compound	space group	system	functional	result
Ca₃Mn₂CoRu₃As₆	#22	-	PBEsol+DMFT	maximum long-time d-shell magnetic moment in the paramagnetic phase 1.944 μ_B; maximum equal-time d-shell moment 2.622 μ_B; mass enhancement m*/m 3.118
Cu3TeF8	C222	-	PBEsol+DMFT	maximum long-time d-shell magnetic moment in the paramagnetic phase 0.000 μ_B; maximum equal-time d-shell moment 0.083 μ_B; mass enhancement m*/m 1.000
Mo₂Fe₃Al	#123	-	PBEsol+DMFT	maximum long-time d-shell magnetic moment in the paramagnetic phase 1.666 μ_B; maximum equal-time d-shell moment 2.223 μ_B
Ta2W3CrN6	C2/m	-	PBEsol+DMFT	maximum long-time d-shell magnetic moment in the paramagnetic phase 0.510 μ_B; maximum equal-time d-shell moment 1.834 μ_B; mass enhancement m*/m 1.236
CV2	Pbcn	-	PBEsol+DMFT	maximum long-time d-shell magnetic moment in the paramagnetic phase 0.091 μ_B; maximum equal-time d-shell moment 1.794 μ_B; mass enhancement m*/m 1.220
Fe6IrAl	R-3m	-	PBEsol+DMFT	maximum long-time d-shell magnetic moment in the paramagnetic phase 2.179 μ_B; maximum equal-time d-shell moment 2.556 μ_B
Co₃CuAl₄	#10	uniaxial strain ε = +2.4% along [001]	PBEsol+DMFT	maximum long-time d-shell magnetic moment in the paramagnetic phase 0.208 μ_B; maximum equal-time d-shell moment 1.356 μ_B; mass enhancement m*/m 1.382
Y₃Pd₄As₄	#71	-	PBEsol+DMFT	maximum long-time d-shell magnetic moment in the paramagnetic phase 0.019 μ_B; maximum equal-time d-shell moment 0.745 μ_B; mass enhancement m*/m 1.014